Calculated properties

single Ge atom adsorbed on clean TiC(100) by transition-state theory on RPBE with r2SCAN+rVV10's prefactor (remark: the same calculation in r2SCAN+rVV10 missed its lab check on barriers) -> adatom hop rate per path along the easy diffusion direction at 25 °C 1.7e+10 s⁻¹, adatom hop rate per path along the easy diffusion direction at 100 °C 4.1e+10 s⁻¹
adsorbed Ni monomer on compressively strained Cu(111) (1.5%, biaxial) by transition-state theory on PBEsol with r2SCAN+rVV10's prefactor (remark: not checked against measurements; functionals disagree on its spin; only a scale, as the barrier is under 3 kT) -> adatom hop rate per path along the easy diffusion direction at 25 °C 4e+11 s⁻¹, adatom hop rate per path along the easy diffusion direction at 100 °C 5.6e+11 s⁻¹, adatom hop rate per path along the easy diffusion direction at 250 °C 8.2e+11 s⁻¹, adatom hop rate per path along the easy diffusion direction at 400 °C 1e+12 s⁻¹
Sb/Mg(0001) (single adatom) by transition-state theory on r2SCAN+rVV10 (remark: this method missed its lab check on barriers; only a scale, as the barrier is under 3 kT) -> adatom hop rate per path along the easy diffusion direction at 250 °C 1.6e+11 s⁻¹, adatom hop rate per path along the easy diffusion direction at 400 °C 2.7e+11 s⁻¹
Nb/Ni(111) (single adatom) by transition-state theory on RPBE (remark: the same calculation in r2SCAN+rVV10 missed its lab check on barriers; only a scale, as the barrier is under 3 kT) -> adatom hop rate per path along the easy diffusion direction at 250 °C 2.7e+11 s⁻¹, adatom hop rate per path along the easy diffusion direction at 400 °C 4.5e+11 s⁻¹
Nb/Ir(111) (single adatom) by transition-state theory on PBEsol with r2SCAN+rVV10's prefactor (remark: the same calculation in r2SCAN+rVV10 missed its lab check on barriers) -> adatom hop rate per path along the easy diffusion direction at 25 °C 6400 s⁻¹, adatom hop rate per path along the easy diffusion direction at 100 °C 360000 s⁻¹, adatom hop rate per path along the easy diffusion direction at 250 °C 3.5e+07 s⁻¹, adatom hop rate per path along the easy diffusion direction at 400 °C 4.4e+08 s⁻¹
isolated Au atom on a WS<sub>2</sub> monolayer under 3% in-plane biaxial tensile strain by transition-state theory on HSE06//r2SCAN+rVV10 (remark: the same calculation in r2SCAN+rVV10 missed its lab check on barriers; the prefactor is assumed, and may be tenfold off; only a scale, as the barrier is under 3 kT) -> adatom hop rate per path along the easy diffusion direction at 100 °C 4.6e+11 s⁻¹, adatom hop rate per path along the easy diffusion direction at 250 °C 1.4e+12 s⁻¹, adatom hop rate per path along the easy diffusion direction at 400 °C 2.9e+12 s⁻¹
a single Fe adatom on Mo(211) by transition-state theory on PBEsol with r2SCAN+rVV10's prefactor (remark: the same calculation in r2SCAN+rVV10 missed its lab check on barriers) -> adatom hop rate per path along the easy diffusion direction at 25 °C 19000 s⁻¹, adatom hop rate per path along the easy diffusion direction at 100 °C 830000 s⁻¹, adatom hop rate per path along the easy diffusion direction at 250 °C 6.3e+07 s⁻¹, adatom hop rate per path along the easy diffusion direction at 400 °C 6.9e+08 s⁻¹
a single Ga adatom on Ru(0001), with a full layer of H in fcc hollows by transition-state theory on r2SCAN+rVV10 (remark: this method missed its lab check on barriers) -> adatom hop rate per path along the easy diffusion direction at 25 °C 4.4e+10 s⁻¹
isolated palladium atom adsorbed on pristine monoclinic HfO<sub>2</sub>(-111) by transition-state theory on r2SCAN+rVV10 (remark: this method missed its lab check on barriers) -> adatom hop rate per path along the easy diffusion direction at 25 °C 75 s⁻¹, adatom hop rate per path along the easy diffusion direction at 100 °C 10000 s⁻¹, adatom hop rate per path along the easy diffusion direction at 250 °C 2.9e+06 s⁻¹, adatom hop rate per path along the easy diffusion direction at 400 °C 6.7e+07 s⁻¹
adsorbed Ta monomer on compressively strained Ti(0001) (3%, biaxial) by transition-state theory on PBEsol (remark: not checked against measurements; the program warned about an electronic state; the clean slab's structure differs between functionals; only a scale, as the barrier is under 3 kT) -> adatom hop rate per path along the easy diffusion direction at 250 °C 6.1e+10 s⁻¹, adatom hop rate per path along the easy diffusion direction at 400 °C 1.1e+11 s⁻¹
a single Nb adatom on monolayer 1T-ZrS2 by transition-state theory on HSE06//r2SCAN+rVV10 with r2SCAN+rVV10's prefactor (remark: the same calculation in r2SCAN+rVV10 missed its lab check on barriers; the program warned about an electronic state; may depend on the cell and k-mesh) -> adatom hop rate per path along the easy diffusion direction at 25 °C 2.3e-12 s⁻¹, adatom hop rate per path along the easy diffusion direction at 100 °C 1.9e-07 s⁻¹, adatom hop rate per path along the easy diffusion direction at 250 °C 0.074 s⁻¹, adatom hop rate per path along the easy diffusion direction at 400 °C 94 s⁻¹
single Ta adatom on clean α-Al<sub>2</sub>O<sub>3</sub>(0001) by transition-state theory on rev-vdW-DF2 with r2SCAN+rVV10's prefactor (remark: the same calculation in r2SCAN+rVV10 missed its lab check on barriers; assumes that the spin changes freely along the path) -> adatom hop rate per path along the easy diffusion direction at 25 °C 1.6e-10 s⁻¹, adatom hop rate per path along the easy diffusion direction at 100 °C 5.5e-06 s⁻¹, adatom hop rate per path along the easy diffusion direction at 250 °C 0.79 s⁻¹, adatom hop rate per path along the easy diffusion direction at 400 °C 580 s⁻¹
isolated Zn adatom on Cl-terminated Si(100)-(2×1) (one Cl per dimer atom) by transition-state theory on rev-vdW-DF2 with r2SCAN+rVV10's prefactor (remark: the same calculation in r2SCAN+rVV10 missed its lab check on barriers; it may desorb before it hops) -> adatom hop rate per path along the easy diffusion direction at 25 °C 260000 s⁻¹, adatom hop rate per path along the easy diffusion direction at 100 °C 6.9e+06 s⁻¹, adatom hop rate per path along the easy diffusion direction at 250 °C 2.9e+08 s⁻¹, adatom hop rate per path along the easy diffusion direction at 400 °C 2.3e+09 s⁻¹
a single In adatom on monolayer 1T-SnS2 by transition-state theory on PBEsol with r2SCAN+rVV10's prefactor (remark: the same calculation in r2SCAN+rVV10 missed its lab check on barriers; only a scale, as the barrier is under 3 kT) -> adatom hop rate per path along the easy diffusion direction at 400 °C 9.2e+10 s⁻¹
a single In adatom on monolayer WSe2 by transition-state theory on PBEsol with r2SCAN+rVV10's prefactor (remark: the same calculation in r2SCAN+rVV10 missed its lab check on barriers; only a scale, as the barrier is under 3 kT) -> adatom hop rate per path along the easy diffusion direction at 250 °C 7.7e+10 s⁻¹, adatom hop rate per path along the easy diffusion direction at 400 °C 1.4e+11 s⁻¹
a single Co adatom on Zr(0001) by transition-state theory on PBEsol (remark: the same calculation in r2SCAN+rVV10 missed its lab check on barriers; the adatom is metastable, as it's lower once it enters or rearranges the surface; functionals disagree on its spin) -> adatom hop rate per path along the easy diffusion direction at 25 °C 1.1e+06 s⁻¹, adatom hop rate per path along the easy diffusion direction at 100 °C 2.3e+07 s⁻¹, adatom hop rate per path along the easy diffusion direction at 250 °C 7e+08 s⁻¹, adatom hop rate per path along the easy diffusion direction at 400 °C 4.7e+09 s⁻¹